{"formula": "Zr-Ag-Al compound Zr2AgAl", "sg": "P4/mmm, no. 123", "case": "+1% uniaxial strain along [110]", "xc": "HSE06", "lowest zone-center optical phonon frequency (negative if imaginary) [1/cm]": 111.7}
{"formula": "LiAg4H5 (lithium silver hydride)", "sg": "I4/m, no. 87", "case": "on the lattice of LiAg4F5", "xc": "SevenNet-l3i5 (machine-learned potential)", "remark": "doubtful", "lowest zone-center optical phonon frequency (negative if imaginary) [1/cm]": -863.9}